GaNaAs [#12], (001) facet, film thickness 7.1 Å by rVV10 (remark: doubtful: it includes the strain energy of another functional's geometry) → surface energy 0.3 J/m^2
Ni$_9$Pt$_2$Mn [#164], (0001) facet, film thickness 12.4 Å by DFT (PBEsol) → surface energy 2.0 J/m^2
CoYSi [#129], (100) facet, film thickness 3.9 Å by r2SCAN+rVV10 → surface energy 2.0 J/m^2
Sn$_2$V [#140], (101) facet, film thickness 10.3 Å by SevenNet-0 (machine-learned potential) → surface energy 0.8 J/m^2
Sr2Cu [I4/mcm], (101) surface, 5.1 Å film by HSEsol (remark: doubtful: it includes the strain energy of another functional's geometry) → surface energy 0.4 J/m^2
Ti2Co3Al [Cmmm], (100) surface, 6.2 Å film by r2SCAN meta-GGA (remark: doubtful) → surface energy 2.4 J/m^2
MnPd3Al4 [P4/mmm], (110) surface, 4.2 Å film by HSE12 (remark: doubtful: it includes the strain energy of another functional's geometry) → surface energy 1.1 J/m^2
Cu$_6$Pt [#139], (001) facet, film thickness 11.4 Å by MEAM (force field) → surface energy 1.3 J/m^2
CoZr$_3$Ge$_2$ [#62], (001) facet, film thickness 5.2 Å by DFT (PBEsol) → surface energy 1.8 J/m^2
Tl$_3$Ca [#221], (311) facet, film thickness 4.3 Å by r2SCAN meta-GGA → surface energy 0.6 J/m^2
Au2Ag8In [C2/m], (100) surface, 14.2 Å film by AM05 (remark: doubtful: it includes the strain energy of another functional's geometry) → surface energy 1.3 J/m^2
AgZn2BO4 [I-42m], (100) surface, 4.7 Å film by MACE-MPA-0 (machine-learned potential) → surface energy 1.1 J/m^2
Cs2MgCl4 [I4/mmm], (100) surface, 12.6 Å film by DFT-LDA (remark: doubtful: it includes the strain energy of another functional's geometry) → surface energy 0.3 J/m^2
TaAgSrS$_4$ [#11], (100) facet, film thickness 11.8 Å by HSE06 hybrid DFT → surface energy 0.5 J/m^2
PdTa [#123], (110) facet, film thickness 9.8 Å by r2SCAN-L (remark: doubtful: it includes the strain energy of another functional's geometry) → surface energy 2.3 J/m^2
Cr$_6$ZrGe$_6$ [#191], (10-11) facet, film thickness 3.8 Å by DFT-LDA (remark: doubtful: it includes the strain energy of another functional's geometry) → surface energy 1.8 J/m^2
Pd$_{13}$Rh$_2$ [#2], (010) facet, film thickness 11.6 Å by HSE06 hybrid DFT (remark: doubtful: it includes the strain energy of another functional's geometry) → surface energy 1.7 J/m^2
Ag$_2$Ti [#191], (10-11) facet, film thickness 11.1 Å by DFT (PBEsol) → surface energy 1.5 J/m^2
Ru3CuAl2 [P-3m1], (11-20) surface, 6.3 Å film by SevenNet-0 (machine-learned potential) → surface energy 2.1 J/m^2
SnTi$_2$N [#194], (11-20) facet, film thickness 6.3 Å by PET-OMAD-S (machine-learned potential) → surface energy 1.8 J/m^2
SrP$_2$ [#14], (001) facet, film thickness 5.9 Å by HSE06 hybrid DFT (remark: doubtful: it includes the strain energy of another functional's geometry) → surface energy 0.6 J/m^2
Al2B3P4As [R3m], (11-20) surface, 3.5 Å film by DFT (PBEsol) → surface energy 0.7 J/m^2
AgY$_3$Mg$_2$ [#123], (110) facet, film thickness 7.8 Å by r2SCAN meta-GGA → surface energy 1.1 J/m^2
Nb$_2$Te$_3$ [#12], (010) facet, film thickness 3.6 Å by r2SCAN meta-GGA (remark: doubtful: it includes the strain energy of another functional's geometry) → surface energy 0.6 J/m^2